First-principles data

Task: estimate the scalar-relativistic ωB97M-V result for an isolated neutral P–Pb atom pair (lowest electronic state found, relative to the separated-atom limit) (remark: not checked against measurements; lacks spin-orbit coupling, which matters here).
Answer: interaction energy at a separation of 1 Å 146.4 eV, interaction energy at a separation of 1.1 Å 94.74 eV, interaction energy at a separation of 1.2 Å 62.12 eV, interaction energy at a separation of 1.3 Å 40.74 eV, interaction energy at a separation of 1.4 Å 26.32 eV and interaction energy at a separation of 1.5 Å 16.45 eV

Q: What does B2GP-PLYP-D3(BJ)//ωB97X-D3(BJ) give for dissociative attachment of a free electron to an isolated MoH molecule to form Mo⁻ and H (remark: not checked against measurements)?
A: The thermochemical threshold at 0 K is 1.75 eV.

Task: estimate the LAK on r²SCAN geometries result for a Ga atom (bonded to 4 O; 2.84 Å from the defect) at interstitial H (charge -1; as a hydroxyl; nearest metals Ga at 2.4 Å, Zn at 2.5 Å, Zn at 2.6 Å, Ga at 2.8 Å and Ga at 3.0 Å) in amorphous 1:1:4 indium-gallium-zinc oxide (remark: such values missed their lab check; a learned potential made the glass; it may ionize in a larger cell; metals trap two of the electrons, and in HSE06 such forms are almost never as stable as charge +1).
Answer: NQCC C_Q for Ga-71 -11.5 MHz

Q: What does ωB97X-D3(BJ) give for the MoO$_{2}$(C$_{2}$H$_{5}$)Br···Al(C$_{2}$H$_{5}$)$_{2}$Br product complex formed by gas-phase ligand exchange between MoO$_{2}$Br$_{2}$ and Al(C$_{2}$H$_{5}$)$_{3}$ (2S+1 = 1)?
A: The r_Al–Br (bond formed during the reaction) is 2.44 angstrom and the Mayer bond order of the Al–Br bond formed in the reaction is 0.57.

Q: What does PBEsol give for the Cu monomer on a monolayer of Ru strained pseudomorphically to Ir(111) (remark: the same calculation in r2SCAN+rVV10 missed its lab check on metal adatoms; the added element's arrangement is assumed)?
A: The adatom binding energy relative to the free atom (negative = bound) is -3.729 eV.

Task: estimate the ωB97M-V/C-PCM//B3LYP-D4 result for the aqueous reaction H2O2 + Si(SiH3)3(OSiH3) → H2O + Si(SiH3)2(OSiH3)2 (undissociated molecules at 1 mol/L in pure water, no explicit solvent) (remark: checked against only a few measurements).
Answer: ΔG at 25 °C -519.4 kJ mol⁻¹

Q: What does transition-state theory on CCSD(T)//PBE0-D3(BJ) with Lindemann falloff give for the gas-phase reaction Al(iPr-amd)Cl2 → AlHCl2 + CH3CH(CH3)NC(CH3)NC(CH3)CH3 (iPr-amd: N,N'-diisopropylacetamidinate) (remark: the same calculation in ωB97M-V missed its lab check on main-group rates; the saddle lies below the separated products; a bond opens before this saddle, over an unknown barrier)?
A: The decadic logarithm of the maximum rate coefficient in s⁻¹ at 300 °C in 100 Pa of N$_{2}$ is -7.8.

Q: What does RPBE on rescaled PBEsol geometries give for a freestanding 0.45-nm-thick (111)-oriented thin film of cubic Pt (Fm$\bar{3}$m, No. 225) (2-layer slab at 300 K, current in the [10$\bar{1}$] direction) (remark: not checked against measurements)?
A: The width-normalized ballistic conductance at ΔE$_{F}$ = -0.2 eV is 11.3 G₀/nm, the width-normalized ballistic conductance at ΔE$_{F}$ = -0.1 eV is 12.0 G₀/nm, the width-normalized ballistic conductance at ΔE$_{F}$ = +0.1 eV is 11.2 G₀/nm and the width-normalized ballistic conductance at ΔE$_{F}$ = +0.2 eV is 8.95 G₀/nm.

Q: What does DD-PBE0 + transition-state theory with r²SCAN prefactors give for O-site vacancy in a low-density amorphous InGaZnO$_{4}$ model (5.53 g/cm³) (168-atom model no. 2) (remark: a learned potential made the glass; not checked against measurements)?
A: The log10 defect diffusivity (cm²/s), 100 °C, E$_{F}$ at conduction band minimum, trapping at q = 0 is -31.8, the log10 defect diffusivity (cm²/s), 200 °C, E$_{F}$ at conduction band minimum, trapping at q = 0 is -25.1, the log10 defect diffusivity (cm²/s), 300 °C, E$_{F}$ at conduction band minimum, trapping at q = 0 is -20.7 and the log10 defect diffusivity (cm²/s), 400 °C, E$_{F}$ at conduction band minimum, trapping at q = 0 is -17.7.

Q: What does PBEsol on rescaled r²SCAN geometries give for interstitial H in hexagonal AlTi$_{2}$C (P6$_{3}$/mmc, No. 194) (H$_{2}$ partial pressure of 1 bar, provided no compound precipitates) (remark: not checked against measurements; beyond the dilute limit, so only a formal value)?
A: The log₁₀ c$_{eq}$ (dissolved H atoms per host atom, T = 100 °C) is 1.7, the log₁₀ c$_{eq}$ (dissolved H atoms per host atom, T = 400 °C) is -0.6 and the log₁₀ c$_{eq}$ (dissolved H atoms per host atom, T = 800 °C) is -1.6.

Task: estimate the r²SCAN result for Ir interstitial in a-HfSiO$_{4}$ (charge state q = +3, electron chemical potential at midgap, average over the cells' most stable sites) (remark: not checked against measurements; a learned potential made the glass).
Answer: E$_{sol}$ vs. bulk Ir 5.40 eV and formation energy with μ_Ir set to the energy of an isolated Ir atom -1.71 eV

Q: What does r²SCAN on r²SCAN+rVV10 geometries give for one He atom in SiN:H (amorphous, H content 20 at.%, model Si$_{44}$N$_{62}$H$_{26}$) (passing through the bottleneck of one cell (ring of 6 Si and 6 N), centred 1.3 Å from the nearest atom of the undeformed glass, tightest contact He to H at 1.67 Å) (remark: not checked against measurements; the glass is a bond-switching model)?
A: The activation energy of permeability (peak of the lowest-barrier path across the glass, gas-phase reference) is 1.19 eV and the activation energy for diffusion, from the most stable site to the top of the easiest path through the glass is 1.20 eV.

Task: estimate the PBEsol at r²SCAN's lattice result for a Si vacancy complexed with C on the Si site in beta-Si$_{3}$N$_{4}$ (charge -4, C1 symmetry, local vibrational mode: the highest of 2 found about its light atoms, mainly a stretch of N-C) (remark: the structure may be metastable in r2SCAN; further local modes may be missing).
Answer: harmonic frequency 1677 1/cm

Q: What does rev-vdW-DF2 give for AlF$_{3}$(ads) on CoAl(110) with Al/Co termination (remark: this method missed its lab check on binding energies)?
A: The Gibbs free energy change on adsorption (harmonic) at 200 °C and 10 Pa is -0.59 eV, the Gibbs free energy change on adsorption (harmonic) at 300 °C and 10 Pa is -0.33 eV and the Gibbs free energy change on adsorption (harmonic) at 400 °C and 10 Pa is -0.08 eV.

Task: estimate the DD-PBE0 on HSE06 geometries result for Cl on O's site next to a vacancy of Al in alpha-Al2O3 (R-3c) (charge +1, spin 1/2, about C1 symmetry, nucleus: Al with 6 O at 1.80 to 1.98 Å, 1.92 Å from the atom with the most spin) (remark: the ground state is unsure).
Answer: site spin magnetisation (Voronoi-cell integration) -0.004 electrons

Q: What does r²SCAN+rVV10 give for Al-W co-doped m-ZrO$_{2}$ (P21/c), 6.25 cat% Al and 3.12 cat% W (unstressed, disorder represented by a single Zr$_{29}$Al$_{2}$WO$_{64}$ quasirandom cell)?
A: The direction-averaged clamped-strain static permittivity is 20.0, the lowest principal low-frequency permittivity at constant strain, electronic plus ionic is 16.3, the intermediate principal clamped static permittivity ε^S is 20.8 and the highest principal static relative permittivity at constant strain is 22.8.

Q: What does HSE06 on r²SCAN geometries give for hexagonal SiC (4H, P6₃mc) with 1.3×10²¹ Bi atoms/cm³ occupying 2.78% of the C positions (periodic neutral impurity centers of 3m symmetry, hexagonal site with a first shell of 4 Si, pristine r2SCAN lattice vectors, non-SOC calculation) (remark: not checked against measurements; another form is close in energy, and other methods may prefer it; one dopant per cell can't show mixed charge states; dopant states pin the Fermi level, so the carrier count is an estimate)?
A: The free-electron density normalized to the dopant density (n/N$_{dop}$) is 0.90.

Task: estimate the r²SCAN result for hexagonal GaN (P6$_{3}$mc, No. 186) (wurtzite, (0001)[1$\bar{1}$00] shear under constant 2 GPa hydrostatic tension, other stress components relaxed, stress and strain relative to the hydrostatic state).
Answer: strain normal to the shear plane at 21% shear strain 0.6 %, strain normal to the shear plane at 24.5% shear strain 0.7 %, strain normal to the shear plane at 28% shear strain 0.8 %, strain normal to the shear plane at 31.5% shear strain 0.9 %, strain normal to the shear plane at 33.4% shear strain 0.9 % and strain normal to the shear plane at 35% shear strain 1.0 %

Task: estimate the optB86b-vdW on r²SCAN geometries result for Hf on Al's site in Al3Sc (Pm-3m) (rich limits set by the pure elements or spontaneous vacancies, ignoring other compounds) (remark: not checked against measurements).
Answer: Hf impurity formation energy in the Al-rich limit, referenced to bulk Hf 1.17 eV and Hf impurity formation energy in the Sc-rich limit, referenced to bulk Hf 0.53 eV

Q: What does r²SCAN+rVV10 give for the reaction Mo(CO)6 → Mo(CO)5* + CO at a full inhibitor layer of trimethoxy(propyl)silane (bound by Si(nPr)(OMe)3 + H* → SiC5H13O2* + CH4O; 2.8 per nm²) on amorphous SiO2 with 4.1 OH per nm² (1.45 nm² cell) (remark: not checked against measurements; from a constrained structure, not a true saddle; one patch of a glass that a learned potential made; the slab has a lower form)?
A: The E$_{TS}$ relative to the separated reactants is 3.13 eV, the activation barrier from the adsorbed state is 3.60 eV and the ΔE‡ shift of the TS level by the inhibitor (inhibited − uninhibited, best site on each) is 2.76 eV.

Task: estimate the rev-vdW-DF2 result for one cobalt atom on an unsupported 1H-phase NbS$_{2}$ monolayer with one sulfur vacancy on the upper side (adsorbed from above).
Answer: Bader charge of Co 0.09 e, Hirshfeld moment on Co 1.76 μB, N↑ − N↓ 2.07 μB, minimum Co–S distance 2.31 angstrom and minimum Co–Nb distance 2.54 angstrom

Task: estimate the transition-state theory on r²SCAN+rVV10 with rev-vdW-DF2's prefactor result for Cl/W$_{2}$N(001) (single adatom, clean surface, tetragonal β-Mo$_{2}$N structure type) (remark: this method missed its lab check on barriers; the slab's magnetism may be an artefact; the surface is metastable, as it has a lower form; only a scale, as the barrier is under 3 kT).
Answer: per-path rate constant for hopping in the lowest-barrier direction at 400 °C 2.6e+11 s⁻¹

Task: estimate the HSE06 (partly with r²SCAN force constants) + T-matrix and Boltzmann transport result for interstitial F in c-In$_{2}$O$_{3}$ (-1 charge state, excluding phonon scattering by free carriers) (remark: the same calculation in r2SCAN missed its lab check on dopants that give free carriers; the defect's scattering is probably a little low).
Answer: 300 K lattice thermal conductivity at a defect density of 1E17 cm-3 12.8 W m⁻¹ K⁻¹, lattice thermal conductivity at room temperature for a defect concentration of 1 × 10¹⁸ cm⁻³ 12.7 W m⁻¹ K⁻¹, 300 K lattice thermal conductivity at a defect density of 1E19 cm-3 12.7 W m⁻¹ K⁻¹, phononic thermal conductivity at room temperature with 1 × 10²⁰ defects per cubic centimeter 12.0 W m⁻¹ K⁻¹ and κ$_{lat}$(300 K) at a defect concentration of 1×10²¹ cm⁻³ 8.76 W m⁻¹ K⁻¹

Task: estimate the r²SCAN+rVV10 result for wurtzite GaN with B on 8.33% of the cation sites ((0001) film at +3% biaxial strain, one quasi-random Ga44B4N48 cell, uniform polarization reversal through the layered hexagonal structure) (remark: not checked against measurements).
Answer: polarization reversal barrier 384.6 meV per formula unit and energy of the switched state relative to the initial state, with the dopant sites unchanged 0.0 meV per formula unit